First-principles data

Within r2SCAN+rVV10, the band of the O-H stretch of OH bonded to Si (2 modes per cell) at the reacting site before the step O-H* + SiMe2(NMe2)2 → O-SiMe(NMe2)2* + CH4 on amorphous SiO2 with 4.1 OH per nm² (1.5 nm² cell) (remark: not checked against measurements; one small patch, and a learned potential made the glass) is found to have an IR intensity per cell with the field normal to the surface of 65 km/mol.
The band of the symmetric Ge-B stretch of BH2 bonded to two Ge (one mode per cell) at the reacting site after the step B2H6(g) → BH3* + BH3(g) (at the two atoms of one dimer (bare Ge and bare Ge)) on otherwise H-covered Si(001)-2×1, with its top layer of Ge (2.4 nm² cell) was studied in PBEsol (remark: not checked against measurements; the product may have lower forms), where its IR intensity per cell with the field normal to the surface equals 1.1 km/mol.